Computed values

- BaCa3S4 (space group Cmmm), Cmmm order: DFT-PBEsol volume 25 Å³ per atom
- monoclinic Ag2MgSiS2TeSe (space group Cc): DFT-PBEsol volume 24 Å³ per atom
- tetragonal NiFe2W (space group P4/mmm), -0.8% (001) biaxial strain: DFT-PBEsol orbital moment of the most magnetic element 0.035 μB, energy relative to the unstrained cell 1.490 meV/atom, mean in-plane stress, positive in tension -2.941 GPa
- monoclinic magnesium metagermanate (space group P21/m): LMBJ mean electron effective mass 0.52 electron masses